Simulation summary

| Compound | Case | Method | Remark | Result |
|---|---|---|---|---|
| amorphous Al2O3 with 7.2 OH per 100 Å² of surface | reaction Ru(tmm)(CO)3 → Ru(tmm)(CO)2* + CO (Ru(tmm)(CO)3 = tricarbonyl(trimethylenemethane)ruthenium) at a full inhibitor layer of bis(dimethylamino)dimethylsilane (bound by SiMe2(NMe2)2 + H* → SiC4H12N* + C2H7N; 1.8 per nm²), 10 Pa gas pressure, 1.11 nm² cell | transition-state theory on r²SCAN+rVV10 | not checked against measurements; from a constrained structure, not a true saddle; one patch of a glass that a learned potential made; the slab has a lower form; with estimated vibrations | log10 of the site-normalised net rate (s⁻¹) at 150 °C, parallel reactions not considered -23.8; log10 of the site-normalised net rate (s⁻¹) at 250 °C, parallel reactions not considered -19.3; log10 of the site-normalised net rate (s⁻¹) at 350 °C, parallel reactions not considered -16.2 |
| amorphous WO3 with 4.1 OH per nm² (a model of tungsten's native oxide) | reaction OH* + BuSH → SBu* + H2O (BuSH = butanethiol), 1.46 nm² cell, gas at 10 Pa | transition-state theory on r²SCAN+rVV10 | this method missed its lab check on sticking probabilities; an upper limit; from a constrained structure, not a true saddle; one patch of a glass that a learned potential made; with estimated vibrations | log10 of the site-normalised net rate (s⁻¹) at 150 °C, parallel reactions not considered -7.1; log10 of the site-normalised net rate (s⁻¹) at 250 °C, parallel reactions not considered -5.8; log10 of the site-normalised net rate (s⁻¹) at 350 °C, parallel reactions not considered -4.9; log10 of the site-normalised net rate (s⁻¹) at 450 °C, parallel reactions not considered -4.2 |